We ran r2SCAN meta-GGA on neutral Al on the Sb site (AlSb) in trigonal Al3PAsSb (P3m1) (24-atom cell) and found that its average outward breathing displacement of the defect's nearest neighbours is -0.045 Å and its maximum atomic displacement in the host lattice is 0.111 Å.

We ran r2SCAN+rVV10 on a Cl atom occupying a Se lattice site (ClSe) in hexagonal MoSSe (P-6m2) (1 in 8) and found that its substitutional energy is 0.55 eV.

We ran GGA-PBEsol on the (010) surface of AgAu2 (Immm) (4.1 Å film) and found that its WF is 5.18 eV.

When rhombohedral Al4P2AsSb (R3m) is calculated with HSE06 hybrid DFT, the calculated min. direct gap is 1.446 eV.

When monoclinic ordered In0.5Ga1.5O3 (Cm) is calculated with GGA-PBEsol, the lattice parameter b is 3.175 Å and the β (conventional cell) is 108.5 degrees.

When the (010) surface of monoclinic TiSc2SiO7 (Cm) (12.9 Å film) is calculated with rigid-ion Morse (force field), the surface formation energy is 1.51 J/m².

We ran GGA-PBEsol on Sc2In2AlN5 (C2/m) and found that its V/N is 11.2 A^3/atom.

When the (001) surface of Sc2AlN3 (Immm) (18.5 Å film) is calculated with PET-OMat-S (machine-learned potential), the surface formation energy is 2.49 J/m².

When a neutral N vacancy (VN) (site 8 of 8) in monoclinic W7TaN8 (Pm) (32-atom cell) is calculated with AM05, the electronic DOS in a window of about ±0.4 eV centered on the Fermi energy is 0.423 states/eV per atom.

When MoB4 (Immm) is calculated with PET-OMAD-S (machine-learned potential), the formation enthalpy is -0.20 eV atom⁻¹.

We ran revPBE on the (010) surface of C54-titanium disilicide (8.3 Å film) and found that its electronic DOS in a window of about ±0.2 eV centered on the Fermi energy is 0.535 states/eV per atom.

We ran GGA-PBEsol on the (110) surface of tetragonal InRbS2 (I-42d) (10.4 Å film) and found that its average nearest-neighbour interatomic distance is 2.619 Å, its extent of the slab's atomic coordinates along the surface normal is 9.115 Å and its shortest nearest-neighbor distance is 2.310 Å.